Simulation summary

Y18MnMo5O36 in P1 was studied in r2SCAN+U, where its energy of formation equals -3.46 eV/atom.
an IrB(10-10) slab in P-6m2 was studied in r2SCAN, where its surface energy equals 1.99 J/m2.
CuV2O5 in P1 was studied in r2SCAN, where its bulk modulus equals 137 GPa.
Within r2SCAN, a BaTaO3(110) slab in Pm-3m is found to have a work function of 3.17 eV.
Within r2SCAN+rVV10, LiSnN in P6_3mc is found to have a volume of 14.9 Å³/atom.
RbKGa2O4 in I-4 was studied in HSE06, where its computed band gap equals 4.81 eV.
Lu4MgAl6O16 in C2/m was studied in r2SCAN, where its shear modulus equals 72 GPa and its Young's modulus equals 186 GPa.
Within r2SCAN, a NaAg3Th2O6(001) slab in C2/m is found to have a surface energy of 0.77 J/m2.
Within r2SCAN, BaTb2O4 in C2/m is found to have an electronic permittivity of 4.07.
Within r2SCAN, InGa6Al5O18 in P3 is found to have a computed band gap of 4.27 eV.
Within r2SCAN, NiZn2 in C2/m is found to have a volume of 12.3 Å³/atom.
YbPtZnGa in Pnma was studied in r2SCAN, where its net moment equals 0.00 μB/atom.